Sr$_{2}$TlRbI$_{6}$ in R3 by r²SCAN+rVV10 -> band centre from the valence band top (filled shells, I 5p) -1.10 eV
Sb$_{8}$Se$_{9}$S$_{3}$ in P$\bar{1}$ by r²SCAN+rVV10 -> band centre from the valence band top (filled shells, S 3p) -2.70 eV
PaRb$_{3}$S$_{4}$ in Cmmm by r²SCAN+rVV10 -> band centre from the valence band top (filled shells, S 3p) -1.39 eV
Tl3La2NpTe6 in C2/m by r²SCAN+rVV10 -> band centre from the valence band top (filled shells, Te 5p) -2.13 eV
Pa$_{2}$MnNa$_{2}$Se$_{6}$ in C2/m by r²SCAN+rVV10 -> band centre from the valence band top (filled shells, Se 4p) -3.17 eV
Ce$_{2}$LiRbSe$_{4}$ in Cmcm by r²SCAN+rVV10 -> band centre from the valence band top (filled shells, Se 4p) -2.64 eV
Bi$_{2}$Ba$_{3}$Te$_{2}$S$_{4}$ in R$\bar{3}$m by r²SCAN+rVV10 -> band centre from the valence band top (filled shells, Te 5s) -10.37 eV, electrons per atom (filled shells, Te 5p) 4.3, band centre from the valence band top (filled shells, Te 5p) -1.88 eV, electrons per atom (filled shells, S 3p) 5.3, band centre from the valence band top (filled shells, S 3p) -2.03 eV
K2AmCl6 in P21/c by r²SCAN+rVV10 -> band centre from the valence band top (filled shells, Cl 3p) -1.77 eV
SnCe$_{2}$Cs$_{2}$Se$_{6}$ in C2/m by r²SCAN+rVV10 -> band centre from the valence band top (filled shells, Sn 5s) -5.04 eV, electrons per atom (filled shells, Sn 5p) 1.7, electrons per atom (filled shells, Se 4p) 4.6, band centre from the valence band top (filled shells, Se 4p) -1.92 eV
PuYTl$_{2}$S$_{4}$ in P2/m by r²SCAN+rVV10 -> band centre from the valence band top (filled shells, Pu 5f) -0.59 eV, electrons per atom (filled shells, S 3p) 4.6, band centre from the valence band top (filled shells, S 3p) -2.88 eV
ZnBi$_{2}$Se$_{4}$ in C2/m by r²SCAN+rVV10 -> band centre from the valence band top (filled shells, Se 4p) -2.32 eV
TlCs$_{3}$Br$_{4}$ in P2/c by r²SCAN+rVV10 -> band centre from the valence band top (filled shells, Br 4p) -0.96 eV
Ba2InGaSe5 in Cmc21 by r²SCAN+rVV10 -> band centre from the valence band top (filled shells, Ga 4s) -6.69 eV, electrons per atom (filled shells, Ga 4p) 1.7, electrons per atom (filled shells, Se 4p) 4.9, band centre from the valence band top (filled shells, Se 4p) -1.62 eV
AgCrZrS4 in Imma by DFT-r2SCAN -> band centre from the valence band top (filled shells, S 3p) -3.07 eV
KGdTe2 in R-3m by r²SCAN+rVV10 -> band centre from the valence band top (filled shells, Te 5s) -10.03 eV, electrons per atom (filled shells, Te 5p) 4.8, band centre from the valence band top (filled shells, Te 5p) -1.60 eV
PuKTe$_{4}$ in P4/nbm by r²SCAN+rVV10 -> band centre from the valence band top (filled shells, Te 5s) -10.75 eV, electrons per atom (filled shells, Te 5p) 4.3, band centre from the valence band top (filled shells, Te 5p) -2.31 eV
PuCsGeSe$_{4}$ in P$\bar{1}$ by r²SCAN+rVV10 -> band centre from the valence band top (filled shells, Ge 4s) -9.91 eV, electrons per atom (filled shells, Ge 4p) 2.3, electrons per atom (filled shells, Se 4p) 4.5, band centre from the valence band top (filled shells, Se 4p) -2.45 eV
PuRbSe$_{4}$ in P4/nbm by r²SCAN+rVV10 -> band centre from the valence band top (filled shells, Se 4p) -2.88 eV
CdGaSbTe in R3m by r²SCAN+rVV10 -> band centre from the valence band top (filled shells, Sb 5s) -9.27 eV, electrons per atom (filled shells, Sb 5p) 3.6, band centre from the valence band top (filled shells, Sb 5p) -2.42 eV, electrons per atom (filled shells, Te 5s) 1.8, band centre from the valence band top (filled shells, Te 5s) -11.33 eV, electrons per atom (filled shells, Te 5p) 4.8
Hg$_{2}$TlCsCl$_{6}$ in C2/c by r²SCAN+rVV10 -> band centre from the valence band top (filled shells, Hg 5d) -5.75 eV, electrons per atom (filled shells, Cl 3p) 5.6, band centre from the valence band top (filled shells, Cl 3p) -1.90 eV
TlAgSnBr6 in P-31c by r²SCAN+rVV10 -> band centre from the valence band top (filled shells, Sn 5s) -8.28 eV, electrons per atom (filled shells, Sn 5p) 1.9, electrons per atom (filled shells, Br 4p) 5.3, band centre from the valence band top (filled shells, Br 4p) -2.41 eV
TaCs5S4Br2 in Amm2 by r²SCAN+rVV10 -> band centre from the valence band top (filled shells, Br 4p) -1.42 eV
Cr$_{5}$GaS$_{8}$ in Cm by DFT-r2SCAN -> band centre from the valence band top (filled shells, S 3p) -3.10 eV
SnRb$_{2}$I$_{2}$Cl$_{2}$ in I4/mmm by r²SCAN+rVV10 -> band centre from the valence band top (filled shells, I 5p) -2.32 eV, electrons per atom (filled shells, Cl 3p) 5.5, band centre from the valence band top (filled shells, Cl 3p) -4.18 eV
CuAcAsH in P3m1 by DFT-r2SCAN -> band centre from the valence band top (filled shells, As 4s) -10.78 eV, electrons per atom (filled shells, As 4p) 3.9, band centre from the valence band top (filled shells, As 4p) -2.74 eV, electrons per atom (filled shells, H 1s) 1.1, band centre from the valence band top (filled shells, H 1s) -4.76 eV
Tl$_{2}$Cs$_{5}$Br$_{12}$ in P$\bar{1}$ by r²SCAN+rVV10 -> band centre from the valence band top (filled shells, Br 4p) -1.66 eV
In$_{2}$BaBr$_{6}$ in R3 by r²SCAN+rVV10 -> band centre from the valence band top (filled shells, Br 4p) -2.11 eV
ZrHgK$_{2}$I$_{6}$ in R3 by r²SCAN+rVV10 -> band centre from the valence band top (filled shells, I 5p) -2.25 eV
YLiAsH in P4/nmm by DFT-r2SCAN -> band centre from the valence band top (filled shells, H 1s) -4.62 eV
VInNa$_{2}$Br$_{6}$ in P1 by r²SCAN+U+rVV10 -> band centre from the valence band top (filled shells, Br 4p) -2.62 eV
InLaBa$_{2}$Se$_{5}$ in Cmc2$_{1}$ by r²SCAN+rVV10 -> band centre from the valence band top (filled shells, In 5s) -5.70 eV, electrons per atom (filled shells, In 5p) 1.6, electrons per atom (filled shells, Se 4p) 4.9, band centre from the valence band top (filled shells, Se 4p) -1.39 eV
CsGeIBr$_{2}$ in P4/mmm by r²SCAN+rVV10 -> band centre from the valence band top (filled shells, I 5p) -2.93 eV, electrons per atom (filled shells, Br 4p) 5.4, band centre from the valence band top (filled shells, Br 4p) -3.31 eV